Simulation summary

r2SCAN on HSE06 geometries run on monoclinic HfO₂ (P2₁/c, no. 14), Nb–F complex (Nb_Hf–F_O), charge 0, spin 1, on the O site with 3 Hf at a mean 2.08 Å, about C1 symmetry, nucleus: O with 3 Hf at 2.12 to 2.24 Å and 1 Nb at 2.21 Å, 2.21 Å from the atom with the most spin finished: quadrupole coupling eQVzz/h of ¹⁷O = -0.84 MHz, net spin on the atom (in its Voronoi cell) = 0.062 electrons